Computed values

DFT (PBEsol) gives the band of the symmetric C-H stretch of CH3 bonded to C (2 modes per cell) at the reacting site after the step O-H* + Hf(MeCp)2Me(OMe) → O-Hf(MeCp)2Me* + MeOH on hydroxylated α-cristobalite SiO$_{2}$(101) (single silanols, 4.9 OH/nm²) (1.6 nm² cell) (remark: not checked against measurements; the product may have lower forms) an IR band intensity per simulation cell (electric field along the surface normal) of 0.3 km/mol.